First-principles data

formula  symmetry  system  functional  remark  result
Zr9O2N4  #165  (11-23) slab  DFT (PBEsol)  -  work function Φ 3.6 eV
Sc2PdGa8  #123  -  r2SCAN meta-GGA  -  enthalpy of formation -0.5 eV atom⁻¹
CdNi7Ge12O32  #8  -  r2SCAN+U  -  atomic volume 10 Å3/atom
V3W3B8  #25  -  r2SCAN meta-GGA  -  Wulff shape flatness 1.063; area-weighted mean surface energy from the Wulff construction 2.65 J m⁻²; ΔEf (5 nm particle) -0.420 eV atom⁻¹; sphericity of the equilibrium crystal shape 0.89
Sc3GeS2  #71  -  r2SCAN+rVV10  -  total magnetic moment per atom 0.0 μB per atom
ordered InSb0.25As0.75  #215  -  DFT (PBEsol)  -  incompressibility 52 GPa
BiInTe  #62  neutral Te vacancy (V_Te), Te-rich  r2SCANh  -  E_f 2.4 eV
Cd2GeAs4  #62  (001) slab  RPBE  on (001), next to As and Cd  RPBE energy barrier for dissociative chemisorption of H2(g) 1.18 eV; RPBE transition-state energy for H2 dissociation 1.18 eV; RPBE energy of H2 fragments coadsorbed on neighboring sites 0.75 eV